DFT results

formula	symmetry	system	theory	remark	result
Mg-Hf-Pd compound Mg2Hf2Pd	I4/mmm	-	DFT (PBEsol)	-	density of states within about 0.2 eV of the Fermi level 0.917 states/eV per atom; shear modulus (Hill average) 26.95 GPa; Young's modulus (Hill average) 71.62 GPa; elastic constant C11 95.38 GPa; elastic constant C12 50.14 GPa; elastic constant C13 61.42 GPa
Na2CdF6 (sodium cadmium fluoride)	Fm-3m	-	DFT (r2SCAN)	doubtful: a missing or small moment may come from starting with too little spin, or none	density of states within about 0.2 eV of the Fermi level 0.749 states/eV per atom
Pt-Zn compound PtZn3	Pmm2	-	DFT (r2SCAN)	-	density of states within about 0.2 eV of the Fermi level 0.297 states/eV per atom; mean Fermi velocity 9.197 10⁵ m/s; Drude plasma energy (mean over directions) 7.369 eV; resistivity times mean free path, ρλ (mean over directions) 9.622 10⁻¹⁶ Ω m²
Sc-Ag-Zn-Al compound ScAgZnAl	F-43m	+3% biaxial strain in the (001) plane, other dimensions held	r²SCAN+rVV10	doubtful: the average over energy may be far from the value at the Fermi level itself, and can even change the other way	density of states within about 0.2 eV of the Fermi level 0.301 states/eV per atom
Y2Sc2CAs2	I4/mmm	on the lattice of Y2Sc2CSb2	hybrid DFT (HSE06)	-	density of states within about 0.2 eV of the Fermi level 0.791 states/eV per atom
YCuMnGe2 (yttrium copper manganese germanide)	I-4m2	+1.5% uniaxial strain along [110], other dimensions held	hybrid DFT (HSE06)	-	density of states within about 0.2 eV of the Fermi level 0.310 states/eV per atom; spin polarisation near the Fermi level -45.98 %; largest spin moment on one atom 4.094 μB; energy relative to the unstrained cell 1.973 meV/atom; uniaxial stress, positive in tension 2.256 GPa
ScAlSi (scandium aluminum silicide)	P-62m	-	DFT (LDA)	-	density of states within about 0.2 eV of the Fermi level 0.441 states/eV per atom
CoNiGeSi3	R3m	-	revTPSS	-	density of states within about 0.2 eV of the Fermi level 0.205 states/eV per atom
Ni-Cu compound NiCu	Amm2	-	DFT (PBEsol)	-	density of states within about 0.2 eV of the Fermi level 1.215 states/eV per atom; spin polarisation near the Fermi level -43.00 %; largest spin moment on one atom 0.251 μB; Drude plasma energy (mean over directions) 3.980 eV; resistivity times mean free path, ρλ (mean over directions) 10.25 10⁻¹⁶ Ω m²
Cu3AuN	Pm-3m	-	TM	-	density of states within about 0.2 eV of the Fermi level 0.441 states/eV per atom
ZrPt7	Fm-3m	-	DFT (PBEsol)	-	density of states within about 0.2 eV of the Fermi level 0.983 states/eV per atom; shear modulus (Hill average) 78.66 GPa; Young's modulus (Hill average) 214.7 GPa; elastic constant C11 334.7 GPa; elastic constant C12 228.6 GPa; elastic constant C44 102.5 GPa
Mo2BGa	P63/mmc	-	DFT (PBEsol)	-	density of states within about 0.2 eV of the Fermi level 0.534 states/eV per atom; shear modulus (Hill average) 105.0 GPa; Young's modulus (Hill average) 269.6 GPa; elastic constant C11 325.9 GPa; elastic constant C12 111.7 GPa; elastic constant C13 183.2 GPa
Nb-Ti-Mn compound Nb2Ti3Mn	R-3m	-	DFT (PBEsol)	-	density of states within about 0.2 eV of the Fermi level 0.840 states/eV per atom; shear modulus (Hill average) 61.83 GPa; Young's modulus (Hill average) 164.5 GPa; elastic constant C11 243.0 GPa; elastic constant C12 87.26 GPa; elastic constant C13 136.6 GPa
Nb4CN2	I-4m2	-	DFT (r2SCAN)	-	density of states within about 0.2 eV of the Fermi level 0.451 states/eV per atom
Ir-Co-Al compound IrCo3Al4	P4/mmm	-	DFT (LDA)	-	density of states within about 0.2 eV of the Fermi level 0.451 states/eV per atom
TiGe (titanium germanide)	P63/mmc	-	DFT (r2SCAN)	-	density of states within about 0.2 eV of the Fermi level 0.388 states/eV per atom; mean Fermi velocity 3.887 10⁵ m/s
V-Mo compound V5Mo	Cmmm	-	DFT (r2SCAN)	-	density of states within about 0.2 eV of the Fermi level 1.360 states/eV per atom
W-Fe compound W3Fe5	P4/mmm	at 4.5 GPa	WC	-	density of states within about 0.2 eV of the Fermi level 0.791 states/eV per atom; spin polarisation near the Fermi level 5.85 %; largest spin moment on one atom 1.986 μB
Lu2N	R-3m	on the lattice of Y2N	MVS	-	density of states within about 0.2 eV of the Fermi level 0.741 states/eV per atom
TaNbMo4	P-3m1	-	hybrid DFT (HSE06)	-	density of states within about 0.2 eV of the Fermi level 0.433 states/eV per atom
PdCu2	C2/m	+2.4% uniaxial strain along [100]	DFT (r2SCAN)	-	density of states within about 0.2 eV of the Fermi level 0.328 states/eV per atom; energy relative to the unstrained cell 2.020 meV/atom; uniaxial stress, positive in tension 2.251 GPa
V-Au compound V3Au2	I4/mmm	-	DFT (r2SCAN)	-	density of states within about 0.2 eV of the Fermi level 0.723 states/eV per atom
Sn3Si2	Imm2	-	r²SCAN+D3(BJ)	-	density of states within about 0.2 eV of the Fermi level 0.038 states/eV per atom
LaIr2B2N	I4/mmm	-	r²SCAN-L	-	density of states within about 0.2 eV of the Fermi level 0.167 states/eV per atom
CuNiSb	P4/nmm	-	DFT (r2SCAN)	-	density of states within about 0.2 eV of the Fermi level 0.580 states/eV per atom; Drude plasma energy (mean over directions) 5.827 eV; Drude plasma energy (in the basal plane) 5.882 eV; Drude plasma energy (along c) 5.714 eV; resistivity times mean free path, ρλ (mean over directions) 8.965 10⁻¹⁶ Ω m²; resistivity times mean free path, ρλ (in the basal plane) 8.596 10⁻¹⁶ Ω m²
Ca2RhNiGe2 (calcium rhodium nickel germanide)	P-4m2	-	MS-B86bl	doubtful: it relaxed to a cell whose proportions differ from the given one's by over 8%	density of states within about 0.2 eV of the Fermi level 0.717 states/eV per atom
Nb4AuZnC2 (niobium gold zinc carbide)	P-6m2	-	vdW-DF3-opt2	-	density of states within about 0.2 eV of the Fermi level 0.521 states/eV per atom
AuCuZnAl	F-43m	-	DFT (r2SCAN)	-	density of states within about 0.2 eV of the Fermi level 0.175 states/eV per atom; mean Fermi velocity 14.78 10⁵ m/s
MoRh	P4/mmm	-	DFT (PBEsol)	-	density of states within about 0.2 eV of the Fermi level 0.512 states/eV per atom; mean Fermi velocity 7.328 10⁵ m/s; shear modulus (Hill average) 160.2 GPa; Young's modulus (Hill average) 407.8 GPa; energy relative to the Pmma structure 16.30 meV/atom; Poisson's ratio (Hill average) 0.273
A15 Zr3Sn	Pm-3n	-	LAK	-	density of states within about 0.2 eV of the Fermi level 1.334 states/eV per atom
SnPtS2Te2	P3m1	-	rev-vdW-DF2	-	density of states within about 0.2 eV of the Fermi level 0.392 states/eV per atom
Ni-Zn-Al compound Ni3Zn2Al	Cmmm	-	DFT (PBEsol)	-	density of states within about 0.2 eV of the Fermi level 0.425 states/eV per atom; shear modulus (Hill average) 70.48 GPa; Young's modulus (Hill average) 186.1 GPa; Poisson's ratio (Hill average) 0.320; longitudinal speed of sound in a polycrystal 5.773 km/s; transverse speed of sound in a polycrystal 2.969 km/s